non-crystalline InGaZnO4, O atom (of a hydroxyl; neighbours Ga at 1.89 Å (which has 5 O), In at 2.08 Å (5 O); H at 1.013 Å; 1.01 Å from the defect) at interstitial H (charge +1; as a hydroxyl; nearest metals Ga at 2.5 Å, In at 2.6 Å, In at 2.7 Å, In at 2.9 Å and Ga at 2.9 Å), 1 eV smearing, energy calibration from the experimental ZnO peak position
functional: r2SCAN with a full core hole
remark: such values missed their lab check; a learned potential made the glass; includes a lasting rearrangement of the glass
O K-edge absorption threshold (taken at a cross-section of 0.25 Mb): 532.72 eV
centroid energy of the O K-edge absorption spectrum between 528 and 548 eV: 539.88 eV
location of the 1st of 3 maxima in the O K-edge absorption cross-section: 535.5 eV
energy of the 2nd of 3 peaks in the O K-edge XANES: 540.0 eV
position of the 3rd of 3 oxygen K-edge X-ray absorption peaks: 545.3 eV

non-crystalline In2O3, O atom (neighbours In at 2.12 Å (which has 5 O), In at 2.13 Å (5 O), In at 2.19 Å (6 O), In at 2.26 Å (6 O)), defect-free, melt-quenched sample 4, broadened by 1 eV, energy scale aligned to the experimental peak of ZnO
functional: r2SCAN with half a core hole
remark: such values missed their lab check; a learned potential made the glass
O K-edge absorption threshold (taken at a cross-section of 0.25 Mb): 531.62 eV
centroid energy of the O K-edge absorption spectrum between 528 and 548 eV: 538.29 eV
location of the 1st of 3 maxima in the O K-edge absorption cross-section: 534.0 eV
energy of the 2nd of 3 peaks in the O K-edge XANES: 538.4 eV
position of the 3rd of 3 oxygen K-edge X-ray absorption peaks: 545.6 eV

amorphous In-Ga-Zn-O (In:Ga:Zn = 2:2:1), O atom (neighbours Ga at 1.86 Å (which has 4 O), Zn at 2.01 Å (4 O), In at 2.11 Å (6 O)), defect-free, melt-quenched sample 2, broadened by 1 eV, energy scale aligned to the experimental peak of ZnO
functional: r2SCAN with half a core hole
remark: such values missed their lab check; a learned potential made the glass
O K-edge absorption threshold (taken at a cross-section of 0.25 Mb): 531.34 eV
centroid energy of the O K-edge absorption spectrum between 528 and 548 eV: 538.37 eV
location of the 1st of 2 maxima in the O K-edge absorption cross-section: 535.8 eV
energy of the 2nd of 2 peaks in the O K-edge XANES: 539.0 eV

amorphous In-Ga-Zn-O (In:Ga:Zn = 2:1:1), O atom (neighbours Ga at 1.91 Å (which has 5 O), In at 2.05 Å (5 O), In at 2.25 Å (6 O), In at 2.36 Å (6 O)), defect-free, melt-quenched sample 3, broadened by 1 eV, energy scale aligned to the experimental peak of ZnO
functional: LAK with a full core hole on r2SCAN geometries
remark: such values missed their lab check; a learned potential made the glass
O K-edge absorption threshold (taken at a cross-section of 0.25 Mb): 531.31 eV
centroid energy of the O K-edge absorption spectrum between 528 and 548 eV: 538.97 eV
location of the 1st of 4 maxima in the O K-edge absorption cross-section: 534.8 eV
energy of the 2nd of 4 peaks in the O K-edge XANES: 537.8 eV
position of the 3rd of 4 oxygen K-edge X-ray absorption peaks: 539.9 eV
E_peak (O K-edge XAS, peak 4 of 4): 547.2 eV

amorphous In-Ga-Zn-O (In:Ga:Zn = 10:1:1), O atom (neighbours In at 2.10 Å (which has 6 O), Ga at 2.11 Å (5 O), In at 2.16 Å (6 O), In at 2.17 Å (6 O)), defect-free, melt-quenched sample 2, broadened by 1 eV, energy scale aligned to the experimental peak of ZnO
functional: LAK with a full core hole on r2SCAN geometries
remark: such values missed their lab check; a learned potential made the glass
O K-edge absorption threshold (taken at a cross-section of 0.25 Mb): 531.92 eV
centroid energy of the O K-edge absorption spectrum between 528 and 548 eV: 538.45 eV
location of the 1st of 3 maxima in the O K-edge absorption cross-section: 534.4 eV
energy of the 2nd of 3 peaks in the O K-edge XANES: 539.1 eV
position of the 3rd of 3 oxygen K-edge X-ray absorption peaks: 544.4 eV

amorphous oxide of In and Zn in the atomic ratio 1:1, O atom (neighbours Zn at 1.97 Å (which has 3 O), In at 2.12 Å (5 O), In at 2.23 Å (5 O), In at 2.27 Å (6 O); 2.7 Å from the defect) at an O vacancy (charge +2; the missing O was bonded to 2 In and 2 Zn; nearest metals Zn at 2.3 Å, In at 2.5 Å, In at 2.7 Å, Zn at 3.1 Å and Zn at 3.2 Å), 1 eV smearing, energy calibration from the experimental ZnO peak position
functional: r2SCAN with half a core hole
remark: such values missed their lab check; a learned potential made the glass
O K-edge absorption threshold (taken at a cross-section of 0.25 Mb): 531.39 eV
centroid energy of the O K-edge absorption spectrum between 528 and 548 eV: 538.33 eV
location of the 1st of 2 maxima in the O K-edge absorption cross-section: 533.2 eV
energy of the 2nd of 2 peaks in the O K-edge XANES: 538.4 eV

amorphous In-Ga-Zn-O (In:Ga:Zn = 1:3:6), O atom (neighbours Zn at 1.85 Å (which has 3 O), Zn at 1.90 Å (4 O), Zn at 1.94 Å (4 O); 2.81 Å from the defect) at an O vacancy (charge 0; the missing O was bonded to 1 In, 1 Ga and 1 Zn; nearest metals Ga at 1.7 Å, In at 1.8 Å, Zn at 2.5 Å, Zn at 3.3 Å and Zn at 3.5 Å), 1 eV smearing, energy calibration from the experimental ZnO peak position
functional: r2SCAN with half a core hole
remark: such values missed their lab check; a learned potential made the glass
O K-edge absorption threshold (taken at a cross-section of 0.25 Mb): 531.09 eV
centroid energy of the O K-edge absorption spectrum between 528 and 548 eV: 538.54 eV
location of the 1st of 4 maxima in the O K-edge absorption cross-section: 535.3 eV
energy of the 2nd of 4 peaks in the O K-edge XANES: 536.8 eV
position of the 3rd of 4 oxygen K-edge X-ray absorption peaks: 542.7 eV
E_peak (O K-edge XAS, peak 4 of 4): 545.9 eV

amorphous In-Ga-Zn-O (In:Ga:Zn = 4:2:3), O atom (neighbours Ga at 1.90 Å (which has 5 O), Ga at 1.93 Å (5 O), Zn at 1.95 Å (4 O), In at 2.28 Å (6 O)), defect-free, melt-quenched sample 1, broadened by 1 eV, energy scale aligned to the experimental peak of ZnO
functional: LAK with a full core hole on r2SCAN geometries
remark: such values missed their lab check; a learned potential made the glass
O K-edge absorption threshold (taken at a cross-section of 0.25 Mb): 532.74 eV
centroid energy of the O K-edge absorption spectrum between 528 and 548 eV: 538.78 eV
location of the 1st of 2 maxima in the O K-edge absorption cross-section: 534.7 eV
energy of the 2nd of 2 peaks in the O K-edge XANES: 538.5 eV

amorphous In-Ga-Zn-O (In:Ga:Zn = 1:1:4), O atom (neighbours Zn at 1.94 Å (which has 4 O), Zn at 1.97 Å (4 O), Zn at 2.13 Å (4 O), In at 2.13 Å (6 O)), defect-free, melt-quenched sample 1, broadened by 1 eV, energy scale aligned to the experimental peak of ZnO
functional: r2SCAN with a full core hole
remark: such values missed their lab check; a learned potential made the glass
O K-edge absorption threshold (taken at a cross-section of 0.25 Mb): 531.88 eV
centroid energy of the O K-edge absorption spectrum between 528 and 548 eV: 538.38 eV
location of the 1st of 3 maxima in the O K-edge absorption cross-section: 533.9 eV
energy of the 2nd of 3 peaks in the O K-edge XANES: 537.5 eV
position of the 3rd of 3 oxygen K-edge X-ray absorption peaks: 543.6 eV

amorphous In-Ga-Zn-O (In:Ga:Zn = 3:1:1), O atom (neighbours Zn at 2.00 Å (which has 4 O), In at 2.10 Å (5 O), In at 2.16 Å (6 O), In at 2.53 Å (6 O)), defect-free, melt-quenched sample 4, broadened by 1 eV, energy scale aligned to the experimental peak of ZnO
functional: r2SCAN with half a core hole
remark: such values missed their lab check; a learned potential made the glass
O K-edge absorption threshold (taken at a cross-section of 0.25 Mb): 531.39 eV
centroid energy of the O K-edge absorption spectrum between 528 and 548 eV: 538.28 eV
location of the 1st of 3 maxima in the O K-edge absorption cross-section: 533.7 eV
energy of the 2nd of 3 peaks in the O K-edge XANES: 536.3 eV
position of the 3rd of 3 oxygen K-edge X-ray absorption peaks: 541.8 eV

amorphous In-Ga-Zn oxide (In:Ga:Zn = 3:1:2), O atom (neighbours Zn at 1.89 Å (which has 4 O), In at 2.06 Å (6 O), In at 2.11 Å (5 O)), defect-free, quenched sample 1, 1 eV broadening, energy scale calibrated to ZnO's measured peak
functional: r2SCAN with a full core hole
remark: such values missed their lab check; a learned potential made the glass
O K-edge absorption threshold (taken at a cross-section of 0.25 Mb): 531.32 eV
centroid energy of the O K-edge absorption spectrum between 528 and 548 eV: 538.52 eV
location of the 1st of 2 maxima in the O K-edge absorption cross-section: 533.9 eV
energy of the 2nd of 2 peaks in the O K-edge XANES: 537.4 eV

amorphous In-Ga-Zn-O (In:Ga:Zn = 5:1:3), O atom (neighbours Zn at 1.96 Å (which has 4 O), In at 2.17 Å (6 O), In at 2.26 Å (6 O), In at 2.28 Å (6 O)), defect-free, melt-quenched sample 1, broadened by 1 eV, energy scale aligned to the experimental peak of ZnO
functional: r2SCAN with a full core hole
remark: such values missed their lab check; a learned potential made the glass
O K-edge absorption threshold (taken at a cross-section of 0.25 Mb): 531.82 eV
centroid energy of the O K-edge absorption spectrum between 528 and 548 eV: 538.14 eV
location of the 1st of 3 maxima in the O K-edge absorption cross-section: 533.7 eV
energy of the 2nd of 3 peaks in the O K-edge XANES: 538.7 eV
position of the 3rd of 3 oxygen K-edge X-ray absorption peaks: 542.6 eV

amorphous In-Ga-Zn-O (In:Ga:Zn = 5:1:6), O atom (neighbours Zn at 1.93 Å (which has 5 O), In at 2.16 Å (6 O), In at 2.22 Å (6 O), In at 2.41 Å (6 O)), defect-free, melt-quenched sample 4, broadened by 1 eV, energy scale aligned to the experimental peak of ZnO
functional: LAK with a full core hole on r2SCAN geometries
remark: such values missed their lab check; a learned potential made the glass
O K-edge absorption threshold (taken at a cross-section of 0.25 Mb): 531.55 eV
centroid energy of the O K-edge absorption spectrum between 528 and 548 eV: 538.28 eV
location of the 1st of 2 maxima in the O K-edge absorption cross-section: 533.5 eV
energy of the 2nd of 2 peaks in the O K-edge XANES: 538.4 eV

amorphous oxide of In and Ga in the atomic ratio 1:1, O atom (of a hydroxyl; neighbours In at 2.13 Å (which has 6 O), In at 2.16 Å (5 O), Ga at 2.28 Å (6 O); H at 0.985 Å; 0.99 Å from the defect) at interstitial H (charge +1; as a hydroxyl; nearest metals In at 2.6 Å, Ga at 2.8 Å, In at 2.8 Å, Ga at 3.0 Å and Ga at 3.0 Å), 1 eV smearing, energy calibration from the experimental ZnO peak position
functional: LAK with a full core hole on r2SCAN geometries
remark: such values missed their lab check; a learned potential made the glass
O K-edge absorption threshold (taken at a cross-section of 0.25 Mb): 533.49 eV
centroid energy of the O K-edge absorption spectrum between 528 and 548 eV: 539.70 eV
location of the 1st of 4 maxima in the O K-edge absorption cross-section: 534.8 eV
energy of the 2nd of 4 peaks in the O K-edge XANES: 537.2 eV
position of the 3rd of 4 oxygen K-edge X-ray absorption peaks: 540.0 eV
E_peak (O K-edge XAS, peak 4 of 4): 544.5 eV

amorphous In-Ga-Zn oxide (In:Ga:Zn = 1:1:2), mean spectrum of 8 random O atoms, defect-free, quenched sample 2, 1 eV broadening, energy scale calibrated to ZnO's measured peak
functional: r2SCAN with half a core hole
remark: such values missed their lab check; a learned potential made the glass
O K-edge absorption threshold (taken at a cross-section of 0.25 Mb): 531.80 eV
centroid energy of the O K-edge absorption spectrum between 528 and 548 eV: 538.78 eV
photon energy hν of the single maximum in the O K-edge photoabsorption cross-section: 537.2 eV

amorphous In-Ga-Zn-O (In:Ga:Zn = 1:2:1), O atom (neighbours Ga at 1.84 Å (which has 4 O), Ga at 1.92 Å (4 O), Zn at 2.03 Å (4 O); 2.14 Å from the defect) at an O vacancy (charge 0; the missing O was bonded to 1 In, 2 Ga and 1 Zn; nearest metals Ga at 1.6 Å, In at 1.7 Å, Ga at 2.1 Å, Zn at 2.5 Å and Zn at 3.6 Å), 1 eV smearing, energy calibration from the experimental ZnO peak position
functional: r2SCAN with a full core hole
remark: such values missed their lab check; a learned potential made the glass
O K-edge absorption threshold (taken at a cross-section of 0.25 Mb): 531.61 eV
centroid energy of the O K-edge absorption spectrum between 528 and 548 eV: 538.92 eV
location of the 1st of 3 maxima in the O K-edge absorption cross-section: 533.0 eV
energy of the 2nd of 3 peaks in the O K-edge XANES: 537.2 eV
position of the 3rd of 3 oxygen K-edge X-ray absorption peaks: 543.8 eV

amorphous In-Ga-Zn-O (In:Ga:Zn = 1:3:2), O atom (neighbours Ga at 1.95 Å (which has 5 O), Zn at 1.96 Å (4 O), Zn at 2.00 Å (4 O), In at 2.20 Å (5 O)), defect-free, melt-quenched sample 3, broadened by 1 eV, energy scale aligned to the experimental peak of ZnO
functional: r2SCAN with a full core hole
remark: such values missed their lab check; a learned potential made the glass
O K-edge absorption threshold (taken at a cross-section of 0.25 Mb): 532.38 eV
centroid energy of the O K-edge absorption spectrum between 528 and 548 eV: 538.75 eV
location of the 1st of 3 maxima in the O K-edge absorption cross-section: 534.4 eV
energy of the 2nd of 3 peaks in the O K-edge XANES: 537.7 eV
position of the 3rd of 3 oxygen K-edge X-ray absorption peaks: 540.7 eV

amorphous In-Ga-Zn-O (In:Ga:Zn = 4:1:1), O atom (neighbours Ga at 1.90 Å (which has 5 O), In at 2.12 Å (6 O), In at 2.22 Å (6 O), Zn at 2.27 Å (5 O)), 1 eV broadening applied, energies calibrated with the experimental ZnO peak, for defect-free quenched realization 4 after reorganising to a lower-energy structure
functional: LAK with a full core hole on r2SCAN geometries
remark: such values missed their lab check; a learned potential made the glass
O K-edge absorption threshold (taken at a cross-section of 0.25 Mb): 531.93 eV
centroid energy of the O K-edge absorption spectrum between 528 and 548 eV: 538.21 eV
location of the 1st of 2 maxima in the O K-edge absorption cross-section: 534.2 eV
energy of the 2nd of 2 peaks in the O K-edge XANES: 539.4 eV

amorphous oxide of In and Ga in the atomic ratio 3:1, O atom (neighbours In at 2.11 Å (which has 4 O), In at 2.19 Å (6 O), In at 2.27 Å (6 O), In at 2.45 Å (5 O); 2.59 Å from the defect) at an O vacancy (charge +2; the missing O was bonded to 3 In; nearest metals In at 2.3 Å, In at 2.5 Å, In at 2.6 Å, In at 2.6 Å and Ga at 3.5 Å), 1 eV smearing, energy calibration from the experimental ZnO peak position
functional: LAK with a full core hole on r2SCAN geometries
remark: such values missed their lab check; a learned potential made the glass
O K-edge absorption threshold (taken at a cross-section of 0.25 Mb): 530.57 eV
centroid energy of the O K-edge absorption spectrum between 528 and 548 eV: 537.69 eV
location of the 1st of 3 maxima in the O K-edge absorption cross-section: 533.4 eV
energy of the 2nd of 3 peaks in the O K-edge XANES: 535.4 eV
position of the 3rd of 3 oxygen K-edge X-ray absorption peaks: 538.9 eV

amorphous In-Ga-Zn-O (In:Ga:Zn = 2:1:2), O atom (neighbours Ga at 1.82 Å (which has 5 O), Zn at 1.87 Å (4 O), Zn at 1.95 Å (5 O)), defect-free, melt-quenched sample 2, broadened by 1 eV, energy scale aligned to the experimental peak of ZnO
functional: r2SCAN with a full core hole
remark: such values missed their lab check; a learned potential made the glass
O K-edge absorption threshold (taken at a cross-section of 0.25 Mb): 532.15 eV
centroid energy of the O K-edge absorption spectrum between 528 and 548 eV: 538.74 eV
location of the 1st of 4 maxima in the O K-edge absorption cross-section: 534.5 eV
energy of the 2nd of 4 peaks in the O K-edge XANES: 537.0 eV
position of the 3rd of 4 oxygen K-edge X-ray absorption peaks: 541.2 eV
E_peak (O K-edge XAS, peak 4 of 4): 544.7 eV